[DFT-r2SCAN] tetragonal BeMg₂N₂ (I4/mmm, #139), (101) slab: surface energy per unit area = 0.9 J m⁻²
[DFT-r2SCAN] tetragonal Ga₄In₄Te₁₉Tl₂ (P4̄, #81), (210) slab: surface energy per unit area = 0.2 J m⁻²
[DFT-r2SCAN] hexagonal NPW₂ (P6̄m2, #187), (101̄2) slab: surface energy per unit area = 1.6 J m⁻²
[DFT-r2SCAN] triclinic ordered Cs₀.₅Li₀.₅GaSBr₂ (P1, #1), (100) slab: surface energy per unit area = 0.1 J m⁻²
[DFT-r2SCAN] hexagonal C₆Na (P6/mmm, #191), (0001) slab: surface energy per unit area = 0.2 J m⁻²
[r2SCAN+rVV10] rhombohedral KRhSe₂ (R3̄m, #166), (101̄4) slab: surface energy per unit area = 0.6 J m⁻²
[DFT-r2SCAN] trigonal NbZr₂ (P3̄m1, #164), (011̄2) slab: surface energy per unit area = 1.6 J m⁻²
[r2SCAN+rVV10] monoclinic Ga₂NaTe₃Tl (C2/m, #12), (101̄) slab: surface energy per unit area = 0.3 J m⁻²
[r2SCAN+rVV10] trigonal MoO₂S₂Sn (P3m1, #156), (112̄0) slab: surface energy per unit area = 2.0 J m⁻²
[DFT-r2SCAN] orthorhombic Au₅Sc₆ (Immm, #71), (101) slab: surface energy per unit area = 1.3 J m⁻²
[DFT-r2SCAN] Ta2WRu (Fm-3m), (110) surface: surface energy per unit area = 3.1 J m⁻²
[DFT-r2SCAN] monoclinic Mg₂O₉SnTa₂ (C2/c, #15), (512̄) slab: surface energy per unit area = 1.3 J m⁻²